Simulation summary

[r2SCAN+rVV10] zinc-blende ZnS [F-43m]: ρ = 4.18 g/cm³, formation energy with respect to competing phases = -571 meV per atom, cohesive energy of the solid = 3.35 eV per atom; vs lab value: density = 4.09 g/cm³ (α, cubic, 293 K), cohesive energy = 609 kJ/mol (zinc blende)
[r2SCAN+rVV10] trigonal Bi4In2S9 [P-3c1]: net magnetization = 0.00 Bohr magnetons per atom
[r2SCAN+rVV10] hexagonal Ba3(BO3)As [P63/mmc]: largest eigenvalue of κ_lat (r2SCAN, phonon BTE, T = 300 K) = 2.10 W/m-K
[Meep, on PBEsol] Pd4Au3 [Immm], gap: HSE06, wavelength: 365, period: 100, width: 30, height: 150: WGP ER (λ = 365 nm) = 22.7 dB, WGP transmittance at 365 nm = 66 %
[Boltzmann equation in the hybrid HSE06, with Cd's mass set to 65] Cu2CdSiTe2S2 [C2], temperature: 300, mass of: Cd, mass: 65.0: wave-like tunneling fraction of κL at room temperature from the HSE06 Boltzmann transport equation with one element's atomic mass altered = 2.36 %, four-phonon scattering fraction for heat-carrying phonons at room temperature (BTE, HSE06, one element's mass changed) = 13.5 %, median mean free path for heat conduction at room temperature from the phonon Boltzmann equation with HSE06 and a modified mass for one element = 112.5 nm, lattice thermal conductivity along the a axis at room temperature from the Boltzmann transport equation using HSE06, with the mass of one element altered = 3.52 W/m-K, κL along b at room temperature (BTE, HSE06, one element's mass modified) = 3.76 W/m-K, lattice thermal conductivity along the c axis at room temperature (BTE, HSE06) with the atomic mass of one element altered = 3.78 W/m-K
[hybrid DFT (HSE06)] tetragonal Ag2HgSiSe4 [I-4]: computed Eg^dir = 1.41 eV
[DFT (r2SCAN)] spinel ZnAl2Se4: shear modulus of elasticity = 39 GPa, E = 100 GPa
[DFT (r2SCAN)] hexagonal HfN [P63/mmc]: reflectance difference between polarizations at 532 nm = 18 points
[DFT (r2SCAN)] triclinic TlV2Cl8 [P-1], element: Tl: r²SCAN minimum phonon wavenumber (q = 0 optical modes and cell-doubling modes) = -17 cm-1
[DFT (r2SCAN)] cubic Co21B6Sb2 [Fm-3m]: ρ = 8.87 g/cm³, formation energy with respect to competing phases = 53 meV per atom, cohesive energy of the solid = 4.96 eV per atom, electronic density of states at the Fermi level N(EF) = 0.88 per eV per atom
[DFT (r2SCAN)] orthorhombic Nd2CoS [Cmcm]: formation energy = -1.16 eV per atom
[DFT (r2SCAN)] hexagonal NdScO3 [P63cm]: B0 = 153 GPa
[hybrid DFT (HSE06)] PbGa2O4 [Ama2]: computed Eg^dir = 4.80 eV
[anisotropic Eliashberg theory in r2SCAN] rhombohedral Zr3Ta2C5 [R-3m]: Tc within anisotropic Migdal-Eliashberg theory at the r2SCAN level = 3.7 K
[r2SCANh] monoclinic Ba4Ce2In2O11 [Pm]: volume = 16.9 A^3/atom
[DFT (r2SCAN)] lithiotantite (LiTa3O8): shear modulus of elasticity = 71 GPa, E = 178 GPa
[r2SCAN+D4] SiSb [C2/m]: ρ = 4.40 g/cm³, formation energy with respect to competing phases = 102 meV per atom
[r2SCAN+rVV10, for the best-conducting or the mean polarisation] cubic AgMg3Se4 [Pm-3m]: lowest plasmon energy for the electric field along the most conductive direction or averaged over directions = 1.24 eV
[r2SCAN+rVV10] orthorhombic SrBiO2Cl [Cmcm]: largest eigenvalue of κ_lat (r2SCAN, phonon BTE, T = 300 K) = 6.28 W/m-K
[Meep, on r2SCAN] tetragonal RbAu4Sn4 [P42/nmc]: WGP ER (λ = 248 nm) = 12.7 dB, WGP transmittance at 248 nm = 38 %
[Meep, on r2SCAN+rVV10] La5B2N6 [C2/m]: WGP ER (λ = 365 nm) = 11.4 dB, WGP transmittance at 365 nm = 77 %
[DFT (r2SCAN)] B-type Dy2O3: a-axis lattice thermal conductivity at room temperature (r2SCAN, phonon BTE) = 3.69 W/m-K, b-axis κl at room temperature obtained by solving the BTE with the r²SCAN functional = 4.57 W/m-K, lattice thermal conductivity along [001] at room temperature obtained by solving the BTE with r2SCAN force constants = 3.43 W/m-K, Λ50 at room temperature (phonon BTE, r2SCAN) = 27.9 nm, isotope-pure κph at room temperature, averaged over directions (BTE, r2SCAN) = 3.91 W/m-K, proportion of the scattering of heat-conducting phonons due to four-phonon processes at room temperature with the r²SCAN meta-GGA = 10.8 %
[DFT (r2SCAN)] orthorhombic Li5Au6Ge [Immm]: formation energy = -0.45 eV per atom
[a learned potential, harmonic, on a structure that the potential relaxed and DFT didn't] orthorhombic Ca2Cu2Si3 [Cmcm]: lowest Γ-point optical phonon frequency from a machine-learned potential (negative if imaginary) = 55 cm-1, ω_max(Γ) (MLIP, no LO-TO splitting) = 476 cm-1, MLIP-predicted frequency of the softest cell-doubling mode (negative for an unstable mode) = 39 cm-1, most negative phonon frequency (MLIP, 0 if no imaginary modes) = 0 cm-1, upper limit of the phonon spectrum predicted by an ML potential = 484 cm-1, average vibrational frequency calculated with a machine-learned force field = 206 cm-1